thermal ALD of Ru on Ru(0001) from Ru(EtCp)(dmpd), then N2H4, doses: 10 Pa for 2 s then 100 Pa for 10 s, with 5 s purges, dmpd: 2,4-dimethylpentadienyl / a mean-field microkinetic model on optB88-vdW//rev-vdW-DF2 (worse than guessing on published processes) (remark: this model missed its lab check; the model has no sink for the precursor's carbon, so any that stays limits growth; self-limited growth) / net Ru growth per cycle (400 °C) 1.3 atoms/nm²
thermal ALD of RuSi on Ru/Si-terminated CsCl-type RuSi(110) from RuCp2, then SiCl4, then H2, doses: 10 Pa for 2 s then 100 Pa for 10 s then 100 Pa for 10 s, with 5 s purges / a mean-field microkinetic model on r2SCAN+rVV10//rev-vdW-DF2 (worse than guessing on published processes) (remark: this model missed its lab check; growth from the precursor alone may be false; the model has no sink for the precursor's carbon, so any that stays limits growth; no growth of RuSi; that may be false, as this functional puts deposition too far uphill) / net Ru growth per cycle (100 °C) 0.00 atoms/nm² / net Si growth per cycle (100 °C) 0.00 atoms/nm²